crystal, space group, system, theory, result
H2 Li3 P1, "R3c, no. 161", -, r2SCAN, total magnetic moment per atom 0.00 μB per atom
Cu3 K1 Na2 P2, "R-3m, no. 166", -, r2SCAN, mean atomic volume 19.4 Å^3/atom
MgTi2Rh2Sn2, I-42d, "gap: G0W0, wavelength: 589, thickness: 30", "an independent-particle absorption spectrum (r²SCAN, shifted to G0W0's gap)", computed absorption onset relative to the band gap 0.27 eV; index of refraction at 589 nm 5.53; double refraction for 589 nm light 0.160
orthorhombic SiP2, "Pnma, no. 62", -, "r²SCAN with independent particles and HSE06's gap, where absorption reaches 1 per μm", threshold energy hν for an absorption coefficient of 1 per micron 2.36 eV